| crystal | symmetry | case | method | remark | result | expt. |
|---|---|---|---|---|---|---|
| CsCl-type ZnAu | - | - | RPBE | the lattice has imaginary phonons at 295 K in one or more functionals | lattice constant a 3.2213 Å | a = 3.152 Å (CsCl type (B2)) |
| unsupported 8-cation-layer HfO2 (100) slab cleaved from the tetragonal P42/nmc phase | - | planes indexed in a 3.6 Å × 3.6 Å × 5.2 Å cell, peroxide-type O adatom coverage of 3 per 37 Å² cell on each face | r2SCAN+rVV10 | not checked against measurements; it may have no barrier to the lower form; only metastable | mean cation Bader charge in cation layer 7 (counted from the face with the higher vacuum level) 2.65 e; mean cation Bader charge in cation layer 8 (counted from the face with the higher vacuum level) 2.62 e | - |
| HfZrO4 | Cmmm | Gd on Zr's site, in the growth that favours it most, with chemical potentials relative to the elements of -7.92 eV for Gd and -9.04 eV for Zr | r2SCAN with HSE06 band edges | the host itself is unstable; the chemical potentials are unsure; the guest's 4f shell is frozen; not checked against measurements | formation energy with Fermi level at valence band top (charge +1) 2.35 eV; formation energy with Fermi level at valence band top (charge -1) 2.75 eV; formation energy with Fermi level in mid gap 0.10 eV | - |
| amorphous InGaZnO4 of low density (5.24 g/cm³) | - | In atom (bonded to 6 O at 2.09 to 2.38 Å), defect-free, quenched sample 8 | HSE06 on r2SCAN geometries | such values missed their lab check, which had only other elements; a learned potential made the glass | quadrupole coupling C_Q of ¹¹⁵In 215 MHz | - |
| clean Si0.75Ge0.25(001)-2×1 | - | gain peak (mostly the symmetric Si-H stretch of SiH2 bonded to Si) in the infrared difference spectrum (after less before, reacting groups only, field normal to the surface, 20 cm-1 line width) of the step Si2H6(g) → Si2H5* + H* (at the two atoms of one dimer (bare Si and bare Si)), 2.4 nm² cell | r2SCAN+rVV10 | not checked against measurements; this method's intensities are noisy on Si and Ge, and weak ones by twofold or more; the product may have lower forms | infrared intensity gained (per cell, as that of one line of the same height) 7.1 km/mol | - |
| bare W(110) | - | ordered monolayer of the carboxylic acid C19H38O2 (R-COOH → RCOO* + ½ H2, R = octadecyl), 4.72 molecules per nm², 1 per cell | rev-vdW-DF2 | this kind of calculation missed its lab check; such tilts were far too large | tilt of the tails from the surface normal 33 degrees | - |
| Rb–Hg pair (neutral atoms, isolated) | - | lowest state found, repulsive part of V(R), classical collision of moving Hg with stationary Rb, lab-frame projectile energy | scalar-relativistic r2SCAN | not checked against measurements | nuclear stopping cross section (at 335 eV) 758 eV Å²; nuclear stopping cross section (at 1004 eV) 1450 eV Å²; nuclear stopping cross section (at 3347 eV) 2760 eV Å²; nuclear stopping cross section (at 10041 eV) 4530 eV Å² | - |
| electron-impact ion-pair formation from gas-phase SiHFBrI giving SiFBrI⁺ and H⁻ | - | - | PBE0-D3(BJ)//ωB97X-D3(BJ) | not checked against measurements | thermochemical threshold energy at 0 K 10.82 eV | - |
| AlN | - | N-site As, net charge: +2, number of unpaired electrons: 2 | HSE06 hybrid DFT | rough, as its electronic state depends on the k-points | distance from As to Al (the 2 nearest Al) 2.30 Å; stretching force constant between As and Al (the 2 nearest Al) 9.2 eV/Å²; distance from As to Al (the 3rd nearest Al) 2.40 Å; stretching force constant between As and Al (the 3rd nearest Al) 5.5 eV/Å²; distance from As to Al (the 4th nearest Al) 2.45 Å; stretching force constant between As and Al (the 4th nearest Al) 5.0 eV/Å² | - |
| RuO4 adsorbed on TiN(111), with a full layer of O in the places of the next N, and H on one O in three | - | coverage 1.08 per nm², intact | vdW-DF2 | not checked against measurements; partly dissociated, with a bond stretched by over 18%; an idealized termination; a bond of the surface opens | adsorption energy (negative if bound) -4.83 eV | - |
| N2H4 adsorption on Si(100)-2×1 with a single Cl on each atom of every dimer | - | undissociated, 0.85 molecules/nm² | rev-vdW-DF2//r2SCAN+rVV10 | not checked against measurements | adsorption energy (negative if bound) -0.36 eV | - |
| anatase TiO2:Be,Ta (1 Be and 2 Ta at Ti sites, 16-formula-unit cell) | - | lowest in energy of the arrangements tried, cell shape and volume relaxed, space group P1 | r2SCAN+rVV10 | not checked against measurements | mean bond length of Ta 1.960 Å; shortest bond of Ta 1.861 Å; effective coordination number of Ta 5.7; largest displacement of Ta from its ideal site 0.17 Å; mean bond length of Ti 1.946 Å; shortest bond of Ti 1.848 Å | - |